DFT results

| compound | system | method | remark | result |
|---|---|---|---|---|
| surface dissociation step CNH2* + * → CNH* + H* on Al/Ru-terminated RuAl(110) | - | RPBE//rev-vdW-DF2 | not checked against measurements | energy of reaction with all species adsorbed separately 0.17 eV |
| initially bare anatase TiO2(101) surface at an adsorbed HCl coverage of 7.8 nm⁻² | removal of one surface atom as TiCl4(g), 1.16 nm² cell | HSE06//r²SCAN+rVV10 | not checked against measurements; a rebuilt layer, which a real surface needn't reach; an upper bound | energy cost of removal at the easiest site found, with any ligands abstracted from the surface 1.46 eV |
| amorphous In-Zn-O with In:Zn = 2:1 | O atom (neighbours Zn at 1.97 Å (which has 3 O), In at 2.15 Å (6 O), In at 2.15 Å (6 O), In at 2.31 Å (6 O); 2.7 Å from the defect) at interstitial H (charge -1; as H on metal; nearest metals Zn at 1.7 Å, In at 2.1 Å, In at 2.2 Å, In at 3.0 Å and In at 3.0 Å) | r²SCAN ΔSCF | not checked against measurements; a learned potential made the glass; usually not the lowest form at this charge; without the cell's charged background, about 0.2 eV higher per unit of positive charge | O 1s chemical shift in binding energy, referenced to the average of all O sites in the defect-free film -0.11 eV |
| amorphous In-Zn-O with In:Zn = 5:1 | Zn atom (bonded to 4 O; 3.71 Å from the defect) at interstitial H (charge -1; as a hydroxyl; nearest metals In at 2.6 Å, In at 2.7 Å, In at 2.7 Å, In at 3.0 Å and In at 3.1 Å) | HSE06 on r²SCAN geometries | such values missed their lab check; a learned potential made the glass; it may ionize in a larger cell; metals trap two of the electrons, and in HSE06 such forms are almost never as stable as charge +1; includes a lasting rearrangement of the glass | electric quadrupole interaction constant C_Q(⁶⁷Zn) -14.9 MHz |